DFT results

| crystal | space group | case | functional | remark | result |
|---|---|---|---|---|---|
| Na₃WO₄Cl | P4/nmm, No. 129 | P on the O site (P_O), substitution level 1/16 | MS0 | - | total spin magnetic moment of the cell 1 μB; largest on-site spin moment 0.340 μB |
| Co₂Ru₄Ge₂Si | Amm2, No. 38 | - | r²SCAN | doubtful: the cell and its end members may not have kept one structure | enthalpy of mixing ΔH_mix from the P-62m end members Ru₆Ge₂Si and Co₆Ge₂Si -58.19 meV atom⁻¹ |
| CsYbS2 | R-3m | (11-20) surface, 5.9 Å film | SCAN+rVV10 | doubtful: it includes the strain energy of another functional's geometry | surface energy γ 0.76 J/m² |
| Ca₂CuO₃ (dicalcium cuprate) | Immm, No. 71 | F on the O site (F_O) (next to 2 Cu), substitution level 1/15 | GGA-PBEsol | doubtful: the average over energy may be far from the value at the Fermi level itself, and can even change the other way | N(E) within ~0.4 eV of E_F 0.153 states/eV per atom |